DFT results

According to DFT-LDA, orthorhombic nickel germanide (shear strain of +3.38% between the [001] and [010] directions) has a theoretical band gap of 0.00 eV. According to PET-OMat-S (machine-learned potential), HgMg3S2Se2 (Cmm2) has a bulk modulus of 48 GPa. At the PBEsol+SOC level, α-cesium chloride (ε_biax = +1.5% in the (001) plane) shows a theoretical band gap of 4.62 eV. Experimentally, unstrained CsCl (CsCl type, Pm-3m) has a band gap of 8.3 eV (mostly low-temperature values). At the PBE+U+D3(BJ) level, monoclinic CsCuH2O2 (C2, No. 5) (remark: doubtful) shows a hole mass (harmonic mean over directions) of 2.198 m_e. According to MACE-MPA-0+D3(BJ) (machine-learned potential), Li2Mg2CO (R3m) has a formation energy of -0.81 eV/atom. At the DFT-LDA level, orthorhombic Al3As2Sb (Imm2, No. 44) (uniaxially strained by +0.8% along [100]) shows a lowest optical phonon at the zone centre (negative if imaginary) of 76.29 cm⁻¹. At the HSE06@PBE level, orthorhombic boron nitride (Fmm2, No. 42) shows a theoretical band gap of 4.61 eV. In experiments on BN (hexagonal, P63/mmc), the band gap is 6.4 eV (approximate). According to DFT (PBEsol), a sheet of ordered MoSe0.5S1.5 (uniaxial strain ε_xx = -1.2%, x ∥ shortest lattice vector) (remark: doubtful) has an electron affinity of 3.80 eV. According to HSE06 hybrid DFT, a sheet of GeSb2SeTe3 (remark: doubtful) has an electron affinity of 4.66 eV. At the r2SCAN meta-GGA level, CrWN2 (P3m1) (P3m1 order with 6% unlike pairs) shows a theoretical band gap of 0.00 eV. According to PBE+D3, orthorhombic As3GaIn3P (Pmm2, No. 25) has a volume of 26.9 Å³/atom. According to DFT (PBE), monoclinic gallium aluminum oxide (GaAlO3) (Cm, No. 8) (at 10 GPa) has a volume of 9.8 Å³/atom.